HSE06 predicts that W5Mo4 (No. 139) (-1% equibiaxial strain in (100)) has a density of states within about 0.2 eV of the Fermi energy of 0.367 states/eV per atom, a strain energy of 6.482 meV per atom and an average in-plane stress (tensile positive) of -6.600 GPa.
r2SCAN gives GeSi3 (R-3) (-0.5% biaxial strain in the (0001) plane) (remark: doubtful: the average over energy may be far from the value at the Fermi level itself, and can even change the other way) a density of states within about 0.2 eV of the Fermi energy of 0.064 states/eV per atom.